Crystal & Space group & Case & Theory & Remark & Result \\
\hline
Zn4SeS3 & P-43m & Ni on Zn's site, an ordered alloy & r2SCAN & - & number of singly occupied orbitals in the +1 charge state 3; number of singly occupied orbitals in the 0 charge state 2; number of singly occupied orbitals in the -1 charge state 1; m_loc(Ni), q = +1, PAW-sphere projection 1.53 Bohr magnetons; m_loc(Ni), q = 0, PAW-sphere projection 1.46 Bohr magnetons; m_loc(Ni), q = -1, PAW-sphere projection 0.89 Bohr magnetons \\
amorphous Ga-Zn-O with Ga:Zn = 1:2 & - & O atom (bonded to 1 Ga and 3 Zn at 1.87 to 2.15 Å) (the higher in coupling of 2 such), undefected host, quenched structure no. 5 & r2SCAN & such values missed their lab check; a learned potential made the glass & ¹⁷O quadrupolar coupling constant C_Q 2.27 MHz; η (EFG) 0.60 \\
4H-CSi & - & defect pair of interstitial hydrogen and silicon-site vanadium, at the k site of Si, total magnetic moment 1 μ_B for q = +1 and 2 μ_B for q = 0 & r2SCAN & such barriers missed their lab check, and real ones can be far lower & Marcus-theory energy barrier to electron capture, initial charge +1 0.69 eV; classical hole capture barrier at charge 0 from the configuration coordinate diagram 0.36 eV; Eb (Marcus), hole capture, q = 0 0.21 eV \\
monoclinic HfO2 & P21/c & W on Hf's site next to interstitial H, net spin 2 μB at charge -1 and 1 μB at charge -2, in a metastable form at charge -2 & HISS & the host also self-traps holes; such values missed their lab check & FWHM at 0 K of the luminescence from hole capture by a centre of charge -2 0.53 eV \\
reaction Rh(CH2CHCHCH2)(Cp)* + O* → Rh(cyclo[CCHCHCHCH])(CH2CHCHCH2)* + OH* on Rh(211) precovered with 7.9 O per nm² & - & supercell area of 1.78 nm² & optB88-vdW//rev-vdW-DF2 & the same calculation in rev-vdW-DF2 missed its lab check on clean surfaces' barriers; the barrier may be too high, as the path starts above the reactants' lowest state; the surface itself rearranges; the layer rearranges into a higher form than its reference, and a lower one may exist; the clean surface's cell may differ in width; it binds differently on the clean surface & ETS(covered) − ETS(clean), both relative to the gas phase 2.78 eV \\
alpha-Al2O3 & R-3c, #167 & nitrogen-germanium pair (NO–GeAl), charge +1, spin 1/2, about C1 symmetry, nucleus: N with 1 Ge at 1.85 Å and 3 Al at 1.92 to 2.10 Å, part of the defect and with the most spin & PBEsol on HSE06 geometries & - & ¹⁴N isotropic hyperfine coupling constant 17.6 MHz; ¹⁴N anisotropic hyperfine constant b (A∥ = a + 2b) 34.1 MHz; quadrupolar coupling constant CQ for nitrogen-14 4.59 MHz; atomic spin population (Voronoi partitioning) 0.719 electrons \\
Hf0.5Zr0.5O2, polar orthorhombic phase (Pca21) & - & (101) epitaxial film, 0% biaxial strain, alloy modeled by one Hf16Zr16O64 SQS & r2SCAN+rVV10 & - & (σxx + σyy)/2 with z along the plane normal, tensile positive -0.1 GPa \\
tetragonal SrTiO3 & I4/mcm & Ag on Ti's site, charge -2, spin 1/2, about Ci symmetry, nucleus: O with 1 Ti at 1.80 Å, 1 Ag at 2.15 Å and 3 Sr at 2.53 to 2.98 Å, 2.15 Å from the atom with the most spin, mean of 2 alike & DD-PBE0 on HSE06 geometries & some of the distortion may be the host's own & ¹⁷O Fermi contact term -42.3 MHz; anisotropic ¹⁷O hyperfine coupling constant b (A∥ = a + 2b) -11.3 MHz; quadrupolar coupling constant χ of oxygen-17 -1.89 MHz; atomic spin population (Voronoi partitioning) 0.066 electrons \\
hydroxylated bixbyite Y2O3(111), with 3.1 bridging OH per nm² & - & surface O atom (bonded to 3 Y, and to Zn of the adsorbate; 0.4 Å below the adsorbate-free surface's top heavy atom) beside the adsorbed product of the step O-H* + ZnEt2 → O-ZnEt* + C2H6, coverage 0.52 per nm² & r2SCAN on r2SCAN+rVV10 geometries & the product may have lower forms & Q_Bader of O (ground state) -1.43 e; net Bader charge of the core-ionized oxygen atom, core-hole charge included -0.86 e \\
the aqueous cleavage of the Sn-O bond of Sn(OH)2F-OSn(OH)3 (a cluster model of SnO2) by HF & - & 3 further explicit waters, etchant at 1 mol/L, an alternative to the lowest path found, a path on which the metal first binds the new group & LC-ωPBE-D3(BJ)/SMD//B3LYP-D4 & this method missed its lab check; the metal has fewer neighbors than in many solids, so may react far more easily than its film; the metal may hold too few waters; ωB97M-V's barriers on metals are below measured ones; forms with a further bridge, which can be much lower, were left out & Gibbs free energy barrier at 25 °C (largest rise from the reactants or any preceding minimum) 67.2 kJ/mol \\
NiCpN adsorbed on Al-terminated NiAl(100) & - & - & rev-vdW-DF2 & - & d(Ni_ads–Al_surf), shortest 2.24 Å; d(C_ads–Al_surf), shortest 2.04 Å; d(N_ads–Al_surf), shortest 1.88 Å; Ni–C bond length in the adsorbate 2.07 Å; r_max(C–C), adsorbate-internal bonds 1.57 Å; Ni–N bond length in the adsorbate 1.85 Å \\
amorphous In-Zn-O with In:Zn = 1:3 & - & In atom (with a share of the trapped electrons; neighbours O at 2.19, 2.23, 2.28, 2.35 and 2.39 Å; nearest metal Zn at 2.67 Å; 1.93 Å from the defect) at an O vacancy holding one H (charge -1; as H on metal; the missing O was bonded to 2 In and 2 Zn; nearest metals Zn at 1.9 Å, In at 1.9 Å, Zn at 2.1 Å, In at 2.4 Å and Zn at 2.7 Å) & r2SCAN ΔSCF & not checked against measurements; a learned potential made the glass; it may ionize in a larger cell; metals trap two of the electrons, and in HSE06 such forms are almost never as stable as charge +1; without the cell's charged background, about 0.2 eV higher per unit of positive charge & EB(In 3d) − ⟨EB(In 3d, defect-free film)⟩ -0.43 eV \\
Si & - & indium-carbon pair (InSi–CSi), charge 0, spin 1/2, about Cs symmetry, nucleus: Si with 4 Si at 2.34 to 2.36 Å, 2.34 Å from the atom with the most spin, mean of 2 alike & r2SCAN on HSE06 geometries & the cell is far too small for this state; the isotropic part lacks core polarization & isotropic part of the ²⁹Si hyperfine tensor -4.39 MHz; b(²⁹Si) (A∥ = a + 2b) -3.37 MHz \\
amorphous GeSe2 & - & reaction Se-Se + CH3OH → Se-OCH3 + H-Se of one molecule with one Se-Se bond, at the bond with the lowest transition state found & r2SCAN on r2SCAN+rVV10 geometries & barely checked against measurements; a learned potential made the glass; probably about 0.2 eV too low, to judge by coupled cluster on molecules; a higher saddle may lie on the way & activation barrier ΔE‡ referenced to the molecule's most stable precursor state at the bond 1.70 eV \\
amorphous In-Ga-Zn oxide (In:Ga:Zn = 1:4:1) & - & O atom (bonded to 1 In and 2 Ga; 2.47 Å from the defect) at an O vacancy holding one H (charge +1; as H on metal; the missing O was bonded to 1 In and 3 Ga; nearest metals Ga at 1.9 Å, Ga at 2.1 Å, Ga at 2.5 Å, In at 2.5 Å and Ga at 3.2 Å) & r2SCAN & not checked against measurements; a learned potential made the glass; without the cell's charged background, about 0.2 eV higher per unit of positive charge; with the core hole its sign may differ & O 1s binding energy shift in the initial-state approximation, relative to the O mean in the pristine film 0.34 eV; change in the atom's initial-state O 1s binding energy on introducing the defect 0.29 eV \\
Hf(NH2)Br4* → Hf(NH2)Br3* + Br* on Hf/N-terminated HfN(100) & - & - & rev-vdW-DF2 & this method missed its lab check & ETS − EIS, with the adsorbed reactant as initial state 0.48 eV \\
molybdenum replacing one aluminum atom in the outermost layer of the (110) surface of RuAl terminated by aluminum and ruthenium & - & - & RPBE on rescaled rev-vdW-DF2 geometries & the same calculation in rev-vdW-DF2 missed its lab check on pure metals & Mo_Al defect formation energy with chemical potentials from solid Mo and solid Al 1.03 eV; ΔE_seg (this site minus the equivalent site at 4.2 Å depth) 0.46 eV \\
O-adsorbed Ag(111) (θ = 1.2 O/nm², initially adsorbate-free surface) & - & 0.86 nm² supercell & r2SCAN+rVV10 & this method missed its lab check on level shifts & WF 4.89 eV; Δφ vs. the unmodified surface 0.38 eV \\
gas-phase abstraction Ru(CH3)Cp(CO)2 + CH3 → Ru(CH2)Cp(CO)2 + CH4 & - & - & ωB97X-D3(BJ) & - & Hirshfeld stockholder charge on the first product's ruthenium atom 0.33 e; d(C–H) of the new bond in the second product 1.10 Å; Mayer bond index for the C-H bond formed in the second product 1.00; Hirshfeld (stockholder) charge on the second product's C atom -0.17 e \\
OZn & - & sodium-silver pair (NaZn–AgZn), lowest-energy configuration for each charge state & r2SCAN & the pair may not be bound; not checked against measurements & lowest eigenvalue of the elastic dipole tensor in charge state -2, with the Fermi level at the VBM (positive for lattice expansion) 9.0 eV; middle of the three eigenvalues of the elastic dipole P, charge state q = -2, Fermi level pinned at the VBM, P > 0 for expansion 10.2 eV; largest eigenvalue of the defect force-dipole tensor at charge -2, with the Fermi level at the valence band edge (positive when the defect expands the lattice) 10.7 eV \\
the gas-phase abstraction Ir(MeCp)(chd) + O → Ir(cyclo[CH2CHCHCHCHCH])(MeCp) + OH & - & chd: 1,3-cyclohexadiene & ωB97X-D3(BJ) & - & Hirshfeld stockholder charge on the first product's iridium atom 0.15 e; d(O–H) of the new bond in the second product 0.98 Å; Mayer bond index for the O-H bond formed in the second product 0.99; Hirshfeld (stockholder) charge on the second product's O atom -0.17 e \\
AlAs & - & interstitial fluorine (F_i), q = -1, n_def = 1 × 10²⁰ cm⁻³, no scattering by free carriers & HSE06 (partly with r2SCAN force constants) + T-matrix and Boltzmann transport & the same calculation in r2SCAN missed its lab check on dopants that give free carriers; the defect's scattering is probably a little low & κL at 200 K 62.2 W m⁻¹ K⁻¹; κL at 400 K 35.3 W m⁻¹ K⁻¹; κL at 600 K 25.1 W m⁻¹ K⁻¹ \\
diamond (C) & - & oxygen-germanium pair (OC–GeC), charge -1, spin 1/2, about C1 symmetry, nucleus: C with 4 C at 1.52 to 1.55 Å, 2.29 Å from the atom with the most spin & PBEsol on HSE06 geometries & - & isotropic ¹³C hyperfine coupling constant 51.7 MHz; ¹³C anisotropic hyperfine parameter b (A∥ = a + 2b) 4.47 MHz; atomic spin population (Voronoi partitioning) 0.044 electrons \\
1T-HfS2 monolayer, free-standing, with adjacent upper-face and lower-face S vacancies at minimum separation and one Cd atom & - & - & RPBE on r2SCAN+rVV10 geometries & not checked against measurements & through-sheet diffusion barrier from where the atom lands 2.29 eV \\
perovskite GdScO3 & - & (110) film at +2% biaxial strain, space group Pnma & r2SCAN+rVV10 & not checked against measurements & effective coordination number (ECN) of scandium 6; Δr_max(Sc) from the ideal site 0.00 Å; Δr_max(O) from the ideal site 0.72 Å \\
non-crystalline InGaZnO4 bearing 6.9 surface OH groups per nm² & - & reaction OH* + MeOH → OMe* + H2O (surface group's replacement), cell area 1.16 nm² & r2SCAN+rVV10 & not checked against measurements; one patch of a glass that a learned potential made & energy change on reactant adsorption (adsorbed minus separated) -1.05 eV; ΔE from infinitely separated reactants to infinitely separated products 0.04 eV; ΔE_rxn (separated reactants → separated products, best site found) -0.04 eV; E(adsorbed products before desorption) − E(separated reactants) -0.82 eV; volatile by-product desorption energy 0.85 eV \\
polar Pca2₁ phase of HfO2 with 6.25 cat.% Ba and 12.5 cat.% Nb & - & no applied stress, Hf26Nb4Ba2O64 quasirandom supercell (one configuration), homogeneous reversal via polar-spacer layer interchange & r2SCAN+rVV10 & - & average anion displacement during polarization switching, measured against the cations 0.543 Å; path-averaged Z* per anion -1.93 e \\
the aqueous cleavage of the Si-H bond of Si-H at a corner of a ten-atom cage cut from silicon and capped with H, as on a (111) face (a cluster model of silicon) by acid hydrolysis with H3O⁺ & - & 3 further explicit waters, etchant at 1 mol/L, direct path with no adduct & ωB97M-V/SMD//B3LYP-D4 & this method missed its lab check; probably too high, as the hydronium must stay beside the bond & relative electronic energy of the pre-reactive complex (separated reactants set to zero) -22.5 kJ/mol; electronic energy of the transition state relative to the separated reactants, Si-O forms, Si-H breaks and 2 H transfers 138.3 kJ/mol; ΔE_elec of the product complex vs. separated reactants -39.8 kJ/mol \\
a-InGaZnO (In:Ga:Zn = 3:1:1) & - & Ga atom (bonded to 5 O; to 4 O without the defect; 3.76 Å from the defect) at interstitial H (charge -1; as a hydroxyl; nearest metals In at 2.3 Å, Zn at 2.3 Å, Zn at 2.6 Å, In at 2.7 Å and In at 2.8 Å) & r2SCAN & not checked against measurements; a learned potential made the glass; it may ionize in a larger cell; metals trap two of the electrons, and in HSE06 such forms are almost never as stable as charge +1; without the cell's charged background, about 0.2 eV higher per unit of positive charge; with the core hole its sign may differ & Ga 1s binding energy shift in the initial-state approximation, relative to the Ga mean in the pristine film 0.01 eV; change in the atom's initial-state Ga 1s binding energy on introducing the defect -0.12 eV \\
Si-Si bond cleavage in Si(SiH3)F2-SiH3 (a cluster model of silicon) by F⁻ in aqueous solution & - & associative attack at 1 molar etchant, with 2 more water molecules included explicitly & LC-ωPBE-D3(BJ)/SMD//B3LYP-D4 & this method missed its lab check & Gibbs free energy barrier at 25 °C (largest rise from the reactants or any preceding minimum) 77.5 kJ/mol; log10 of the Eyring rate constant per bond (s⁻¹) at 25 °C and 1 M etchant -0.8 \\
Sb substituting for one Si atom in the top layer of the Ni/Si-terminated NiSi(010) surface & - & indices refer to a cell with b < a < c & BEEF-vdW on rescaled rev-vdW-DF2 geometries & the same calculation in rev-vdW-DF2 missed its lab check on pure metals & Sb-on-Si defect formation energy E_f (chemical potentials: gas-phase SbH3 − 3/2 H2 for Sb, elemental solid for Si) -1.99 eV; ΔE_seg (this site minus the equivalent site at 5.0 Å depth) -2.20 eV \\
β-Si3N4(0001) covered with NH2 (6.0 nm⁻²) and NH (6.0 nm⁻²) & - & band of the antisymmetric N-H stretch of weakly hydrogen-bonded NH2 bonded to Hf and Si (one mode per cell) at the reacting site after the step N-Hf(NH2)(NEtMe)2* + NH3 → N-Hf(NH2)2(NEtMe)* + HNEtMe (earlier: Hf(NEtMe)4 binds at N-H and loses NEtMe as HNEtMe, then NH3 replaces the grafted group's NEtMe with NH2, releasing HNEtMe), 1.5 nm² surface cell & r2SCAN+rVV10 & such values missed their lab check in r2SCAN+rVV10; the product may have lower forms; rough for a hydrogen-bonded group & anharmonic wavenumber estimated from a Morse potential 3378 cm^-1 \\